Formula	Space group	Functional	Remark	Result
Cu2NiSiO5	P1	DFT-HSE06	-	position of the strongest IR peak (HSE06) 871 cm^-1; integrated molar absorption coefficient of the strongest IR line at the HSE06 level 959 km/mol per formula unit; total IR intensity per unit volume (HSE06) 61.97 km/mol per Å³; relative contribution of the most intense peak to the total infrared intensity at the HSE06 level 15 %; highest zone-centre vibrational wavenumber from HSE06, excluding the LO shift 939 cm^-1
monoclinic BiO4Sc	No. 13	DFT-HSE06	with a line 93% as strong at 469 cm⁻¹	position of the strongest IR peak (HSE06) 369 cm^-1
Ca3IrO6	R-3	DFT-HSE06	with a line 84% as strong at 390 cm⁻¹	position of the strongest IR peak (HSE06) 564 cm^-1
monoclinic Ag2MnNiO4	No. 13	DFT-HSE06	-	position of the strongest IR peak (HSE06) 434 cm^-1; integrated molar absorption coefficient of the strongest IR line at the HSE06 level 1619 km/mol per formula unit; total IR intensity per unit volume (HSE06) 54.14 km/mol per Å³; relative contribution of the most intense peak to the total infrared intensity at the HSE06 level 32 %; highest zone-centre vibrational wavenumber from HSE06, excluding the LO shift 668 cm^-1
rhombohedral AsCuGeS	No. 160	DFT-HSE06	with a line 89% as strong at 267 cm⁻¹	position of the strongest IR peak (HSE06) 406 cm^-1
cubic Ca6GeO8	No. 225	DFT-HSE06	with a line 84% as strong at 307 cm⁻¹	position of the strongest IR peak (HSE06) 274 cm^-1
hexagonal Cd(OH)Cl (cadmium hydroxychloride)	No. 186	HSE06+D3	with a line 82% as strong at 3782 cm⁻¹	position of the strongest IR peak (HSE06) 739 cm^-1
monoclinic Al2Mn3O8	No. 12	DFT-HSE06	-	position of the strongest IR peak (HSE06) 639 cm^-1; integrated molar absorption coefficient of the strongest IR line at the HSE06 level 2235 km/mol per formula unit; total IR intensity per unit volume (HSE06) 88.97 km/mol per Å³; relative contribution of the most intense peak to the total infrared intensity at the HSE06 level 19 %; highest zone-centre vibrational wavenumber from HSE06, excluding the LO shift 771 cm^-1
orthorhombic YCoO3 (yttrium cobaltite)	No. 62	DFT-HSE06	with a line 97% as strong at 582 cm⁻¹	position of the strongest IR peak (HSE06) 440 cm^-1
orthorhombic Cu2Fe5Li5O12	No. 44	DFT-HSE06	with a line 100% as strong at 421 cm⁻¹	position of the strongest IR peak (HSE06) 188 cm^-1
triclinic copper tungstate	-	DFT-HSE06	with a line 91% as strong at 550 cm⁻¹	position of the strongest IR peak (HSE06) 781 cm^-1
Li2Zn3Ti6O16	P21	DFT-HSE06	with a line 84% as strong at 521 cm⁻¹	position of the strongest IR peak (HSE06) 542 cm^-1